First-principles data

FeSe [P4/nmm], chlorine substitutional on selenium (ClSe), 25% Cl doping by rev-vdW-DF2 (remark: doubtful: the cells may be in different spin or electronic states, so their differences needn't come from the stated change) → density of states within about 0.4 eV of the Fermi level 0.818 states/eV per atom, spin polarisation near the Fermi level 14.82 %, net spin moment of the cell 8.824 μB, largest spin moment on one atom 2.137 μB
FeNiP [P-62m] by PBE → density of states within about 0.4 eV of the Fermi level 0.607 states/eV per atom, spin polarisation near the Fermi level -52.44 %, largest spin moment on one atom 1.307 μB
ordered Hf0.75Zr0.25N [Cm], neutral hafnium on the zirconium site (HfZr), 40-atom host supercell by r2SCAN → density of states within about 0.4 eV of the Fermi level 0.236 states/eV per atom
RuPtO4 [Cmmm] by PBEsol → density of states within about 0.4 eV of the Fermi level 0.546 states/eV per atom
Pt3Zn3Ge2 [Pm] by PBEsol → density of states within about 0.4 eV of the Fermi level 0.324 states/eV per atom
SnSi4C3Ge2 [R3m], arsenic substitutional on germanium (AsGe) (site 1 of 2), 1/8 substitution by PBE → density of states within about 0.4 eV of the Fermi level 0.146 states/eV per atom
TaWMoP3 [Amm2] by LDA → density of states within about 0.4 eV of the Fermi level 0.401 states/eV per atom
Ga4AlB3N4As4 [P3m1] by PBEsol → density of states within about 0.4 eV of the Fermi level 0.066 states/eV per atom, energy of mixing from GaAlNAs and GaBNAs in the P3m1 structure 46.34 meV/atom